crystal	symmetry	case	theory	remark	result	experiment
ruthenium germanide (RuGe)	Pm$\bar{3}$m	neutral Ru-on-Ge antisite defect, Ru-rich environment, 32 atoms per supercell	PBEsol	doubtful	ΔE$_f$ 1.6 eV	-
cobalt nickel silicide (CoNiSi$_2$)	Pmc2$_1$	(010) surface plane, thickness t = 11.5 Å	r²SCAN	-	WF 4.2 eV	-
rock-salt ZnO	-	-	HSE06@PBE	-	calculated largest energy gap near the Fermi level 2.385 eV; calculated energy separation between the highest filled and lowest empty states 2.385 eV	ZnO (P63mc): band gap = 3.44 eV
ZrNCl	-	neutral Zr-site vacancy in a sheet, 24-atom supercell	PBEsol	doubtful	ionization potential (IP) 6.6 eV	-
iridium platinum silicide (IrPtSi$_2$)	Pmn2$_1$	-	rev-vdW-DF2	-	formation energy from the elements -0.6 eV per atom	-
potassium telluride (K$_5$Te$_3$)	P$\bar{1}$	Bi-on-Te substitution (10-fold site), 1 in every 12 substituted	PBEsol	doubtful: the moment doesn't fit the electron count, so bands are partly filled on this k-mesh	net spin magnetisation per cell 1.998 Bohr magnetons; maximum spin magnetic moment on a single atom 0.605 Bohr magnetons	-
body-centered cubic W	-	(111) surface plane, thickness t = 5.5 Å	PBEsol	-	DOS within ~0.2 eV of E$_F$ 0.822 states/eV per atom	-
tungsten molybdenum selenide (WMoSe$_4$)	P$\bar{6}$m2	neutral Cu interstitial, +3% biaxial strain in the (0001) plane, 24-atom supercell	PBE	doubtful	net spin magnetisation per cell 0.000 Bohr magnetons; maximum spin magnetic moment on a single atom 0.000 Bohr magnetons	-
GeSb$_2$Se$_2$Te$_2$	R3m	2D form, 2-layer stack	r²SCAN+rVV10	doubtful	ionization potential (IP) 5.8 eV	-
Pt2Mo-type VNi$_2$	Immm	(100) surface plane, thickness t = 3.7 Å	PBEsol	-	WF 4.6 eV	-
rhombohedral K2Sn2O3	R-3m	-	r²SCAN	-	frequency of the highest optical mode at Γ in the computed cell 720.0 cm-1	-
Föppl-structure LiO	-	(11$\bar{2}$0) surface plane, thickness t = 7.9 Å	r²SCAN	doubtful: it includes the strain energy of another functional's geometry	γ$_{surf}$ 1.0 J/m²	-